Q: What does HSE06 give for a defect pair of a missing N atom and an interstitial H atom in β-Si₃N₄ (charge -3, spin 1/2, on the N site with 3 Si at a mean 1.74 Å, about Cs symmetry, nucleus: N with 3 Si at 1.68 to 2.06 Å, 2.06 Å from the atom with the most spin)?
A: The ¹⁴N Fermi contact hyperfine constant is 38.7 MHz, the b(¹⁴N) in A∥ = a + 2b is 1.83 MHz, the ¹⁴N nuclear quadrupole coupling constant is -2.19 MHz, the EFG asymmetry parameter η is 0.36, the spin-up minus spin-down electron count in the atom's Voronoi cell is 0.054 electrons and the site-projected net spin of s character (PAW sphere) is 0.012 electrons.

Task: estimate the HSE06 result for an interstitial H atom in α-GaN (charge 0, spin 1/2, about C3v symmetry, nucleus: N with 4 Ga at 1.94 to 1.98 Å and 1 H at 2.14 Å, 2.14 Å from the atom with the most spin, mean of 3 alike) (remark: this charge is never the stable one).
Answer: ¹⁴N Fermi contact hyperfine constant 18.1 MHz, b(¹⁴N) in A∥ = a + 2b 3.31 MHz, ¹⁴N nuclear quadrupole coupling constant 0.17 MHz, EFG asymmetry parameter η 0.18, spin-up minus spin-down electron count in the atom's Voronoi cell 0.062 electrons and site-projected net spin of s character (PAW sphere) 0.007 electrons

Q: What does DD-PBE0 on HSE06 geometries give for a defect pair of a missing N atom and an interstitial H atom in wurtzite AlN (charge -1, spin 1/2, about C1 symmetry, nucleus: N with 4 Al at 1.87 to 1.92 Å, 4.8 Å from the atom with the most spin)?
A: The ¹⁴N Fermi contact hyperfine constant is 23.1 MHz, the b(¹⁴N) in A∥ = a + 2b is 1.96 MHz, the ¹⁴N nuclear quadrupole coupling constant is -0.14 MHz and the spin-up minus spin-down electron count in the atom's Voronoi cell is 0.048 electrons.

Q: What does DD-PBE0 on HSE06 geometries give for a N antisite on the O site in sinoite (Si₂N₂O) (charge 0, spin 1/2, about Cs symmetry, nucleus: N with 3 Si at 1.72 to 1.73 Å, 2.76 Å from the atom with the most spin, mean of 2 alike)?
A: The ¹⁴N Fermi contact hyperfine constant is 1.75 MHz, the b(¹⁴N) in A∥ = a + 2b is 1.62 MHz, the ¹⁴N nuclear quadrupole coupling constant is -2.10 MHz and the spin-up minus spin-down electron count in the atom's Voronoi cell is 0.025 electrons.

Q: What does DD-PBE0 on HSE06 geometries give for a defect pair of N replacing O and an interstitial F atom in cubic In₂O₃ (charge -1, spin 1/2, about C1 symmetry, nucleus: N with 3 In at 2.13 to 2.19 Å, part of the defect and with the most spin) (remark: a lower, rearranged state exists)?
A: The ¹⁴N Fermi contact hyperfine constant is 22.8 MHz, the b(¹⁴N) in A∥ = a + 2b is 36.9 MHz, the ¹⁴N nuclear quadrupole coupling constant is 5.29 MHz and the spin-up minus spin-down electron count in the atom's Voronoi cell is 0.846 electrons.